Simulation summary

| Formula | Symmetry | System | Method | Remark | Result | measured |
|---|---|---|---|---|---|---|
| La2Pd2PNO2 | P4mm | - | DFT-PBEsol | - | computed Eg 0.00 eV | - |
| orthorhombic AlB2N3 | Imm2 | -0.5% uniaxial strain along [010] | PET-OMAD-S (machine-learned potential) | - | volume 7.2 Å³/atom | - |
| orthorhombic Cs2CoRhS4 | Imm2 | - | PET-OMat-S (machine-learned potential) | doubtful: it relaxed to a cell whose proportions differ from the given one's by over 8% | volume 29.3 Å³/atom | - |
| tetragonal Lu2SiSe | P4/mmm | - | DFT-PBEsol | - | B0 82 GPa | - |
| triclinic Cs3RbAs4H4 | P1 | - | DFT-PBEsol | - | volume 26.9 Å³/atom | - |
| rhombohedral Ti2W3 | R-3m | - | optB88-vdW | - | frequency of the lowest Γ-point optical mode (negative values denote imaginary frequencies) 142.6 1/cm | - |
| Tl3Ga3SeS2Te3 | P1 | at 2 GPa | PET-OMAD-S+D3(BJ) (machine-learned potential) | - | volume 23.0 Å³/atom | - |
| Si5C3Ge2 | I-4m2 | -0.8% biaxial strain in the (001) plane | DFT (r2SCAN) | - | average DOS within approximately ±0.2 eV of the Fermi level 0.153 states/eV per atom; average in-plane stress (tensile positive) -1.283 GPa | - |
| tetragonal Zr2C | P42/mnm | - | DFT (r2SCAN) | - | average DOS within approximately ±0.2 eV of the Fermi level 0.665 states/eV per atom; isotropically averaged Drude plasma energy 3.945 eV; unscreened plasma energy in the basal plane 3.737 eV; c-axis Drude plasma frequency 4.330 eV; direction-averaged ρλ 13.32 10⁻¹⁶ Ω m²; ρ0λ within the basal plane 14.56 10⁻¹⁶ Ω m² | - |
| orthorhombic TaNi2 | Immm | - | DFT (r2SCAN) | - | E_f -0.31 eV atom⁻¹ | - |
| W3Cu2Al3 | P3m1 | - | DFT (r2SCAN) | - | average DOS within approximately ±0.2 eV of the Fermi level 0.559 states/eV per atom | - |
| KIrTe2 | P-3m1 | - | DFT (r2SCAN) | - | E_f -0.65 eV atom⁻¹ | - |
| monoclinic In3GaTeSeS2 | Cm | - | PET-OMat-S+D3(BJ) (machine-learned potential) | - | B0 28 GPa | - |
| tetragonal Na2LiTaS4 | P-42m | +2% uniaxial strain along [100] | hybrid DFT (HSE06) | without LO-TO splitting | highest optical phonon frequency at Γ 444 1/cm | - |
| Hf3NiN | Cmcm | - | optPBE-vdW | - | average DOS within approximately ±0.2 eV of the Fermi level 0.454 states/eV per atom | - |
| Fe2InB2 | Cmmm | - | DFT (r2SCAN) | - | average DOS within approximately ±0.4 eV of the Fermi level 0.380 states/eV per atom; largest on-site spin moment 1.582 μ_B | - |
| tetragonal VRhIn | P4/nmm | - | DFT (r2SCAN) | - | unit-cell edge length a 2.988 Å; c 11.03 Å; density 9.057 g/cm³; mean nearest-neighbor separation 2.659 Å; mean interatomic distance between indium and its 14 nearest neighbouring atoms 3.203 Å | - |
| SrCaSb | I4/mmm | - | MACE-MPA-0+D3(BJ) (machine-learned potential) | - | volume 33.2 Å³/atom | - |
| rhombohedral Cd2Zn5STe6 | R3m | - | DFT-PBEsol | - | volume 28.3 Å³/atom | - |
| osbornite (TiN) | - | +1.5% biaxial strain in the (001) plane, other dimensions held | r2SCAN+D3(BJ) | - | average DOS within approximately ±0.2 eV of the Fermi level 0.416 states/eV per atom; mean magnitude of the group velocity on the Fermi surface 7.150 10⁵ m/s; isotropically averaged Drude plasma energy 7.737 eV; unscreened plasma energy in the basal plane 7.683 eV; c-axis Drude plasma frequency 7.842 eV; direction-averaged ρλ 6.105 10⁻¹⁶ Ω m² | unstrained TiN (Fm-3m): plasma energy 7 eV |
| CsNaZnS2 | I-4m2 | - | hybrid DFT (HSE06) | without LO-TO splitting | highest optical phonon frequency at Γ 347 1/cm | - |
| orthorhombic Hg2Zn3S4Se | Imm2 | - | DD-RSH-CAM | - | computed Eg 1.80 eV | - |
| α-Hf | - | - | DFT (r2SCAN) | - | unit-cell edge length a 3.199 Å; c 5.040 Å; density 13.27 g/cm³; mean nearest-neighbor separation 3.124 Å; minimum first-shell distance around Hf 3.124 Å; maximum first-shell bond length around hafnium 3.199 Å | a = 3.2, c = 5.06 Å (hcp, 293 K), density 13.3 g/cm³ (hcp (A3 type), 293 K, X-ray density) |
| rhombohedral Cd2Zn2S3Te | R3m | -3% biaxial strain in the (0001) plane | SG4 | without LO-TO splitting | highest optical phonon frequency at Γ 336 1/cm | - |
| monoclinic Ga2Al3O8 | C2/m | -2% biaxial strain in the (010) plane | SevenNet-0 (machine-learned potential) | - | volume 9.8 Å³/atom | - |
| orthorhombic ScAl2N3 | Imm2 | - | DFT-PBEsol | - | hole conductivity effective mass (directional harmonic mean) 2.183 m₀; G_Hill 72.81 GPa; Hill Young's modulus EH 192.4 GPa; νH 0.321; isotropic aggregate VP 9.090 km s⁻¹ | - |
| cubic Ba4Po3Te | Pm-3m | - | hybrid DFT (HSE06) | - | hole conductivity effective mass (directional harmonic mean) 0.334 m₀; G_Hill 16.24 GPa; Hill Young's modulus EH 40.78 GPa; highest Gamma-point phonon wavenumber of the calculated cell 90.30 1/cm; energy relative to the composition-weighted average of BaPo and BaTe in their Fm-3m forms 2.948 meV atom⁻¹; νH 0.256 | - |
| TaW2Nb | C2/m | on the lattice of TaW2Mo | HISS | - | average DOS within approximately ±0.2 eV of the Fermi level 0.635 states/eV per atom; mean magnitude of the group velocity on the Fermi surface 6.995 10⁵ m/s | - |
| LaGaAl | C2/m | - | vdW-DF-cx | doubtful: it includes the strain energy of another functional's geometry | E_f -0.59 eV atom⁻¹ | - |
| fcc Ag | - | - | DFT (r2SCAN) | - | electron-phonon coupling strength λ 0.141; mean free path le of conduction electrons at 300 K 49.43 nm | electron–phonon coupling constant 0.13 (recommended thermodynamic lambda) |
| cubic Nb2Ru6B | Fm-3m | - | hybrid DFT (HSE06) | - | B0 309 GPa | - |
| orthorhombic Pd2B | Pnnm | - | WC | - | computed Eg 0.00 eV | - |